Cu$_3$ZrTeI$_5$ (Cm, No. 8); r2SCAN+rVV10; formation energy -0.5 eV/atom
Bi$_2$Mg$_4$O$_9$ (P$\bar{3}$c1, No. 165); r²SCAN; shear modulus 77 GPa; Young's modulus 195 GPa
perovskite SrHfS$_3$ (Pnma, No. 62), gap: G0W0, wavelength: 248, thickness: 500; r2SCAN+rVV10 with independent particles and G0W0's gap; spread of the onset of absorption between polarisations 0.03 eV; absorption coefficient at 248 nm 105.92 per μm; limiting solar efficiency of a film 500 nm thick 8.4 %; electronic permittivity by independent particles 6.73
CaLa$_3$Rh$_8$(11$\bar{2}$6) (R3m, No. 160); r²SCAN; surface energy 1.6 J/m2